Simulation summary

| crystal | space group | method | K$_0$ [GPa] |
|---|---|---|---|
| Al$_2$Au$_2$Mg | Pmmn | r2SCAN | 104 |
| Al$_2$MgY$_2$ | P4/mbm | r2SCAN | 61 |
| CuMnIrO6 | C2/c | r²SCAN+U | 145 |
| Ca(H$_2$PO$_4$)$_2$·H$_2$O | P-1 | r²SCAN+rVV10 | 45 |
| GaAl14Ge | Amm2 | r2SCAN | 86 |
| CrPS$_3$ | Pnma | r²SCAN+rVV10 | 29 |
| ThAsSe | P4/nmm | r2SCAN | 91 |
| AgPtLaCa | Amm2 | r2SCAN | 61 |
| Co$_4$Si$_5$ | P2$_1$/m | r2SCAN | 196 |
| Ir$_3$Hf$_2$Si | R-3m | r2SCAN | 252 |
| CsUTiTe5 | Pmma | r²SCAN+rVV10 | 26 |
| AlPd$_2$Y$_2$ | C2/c | r2SCAN | 98 |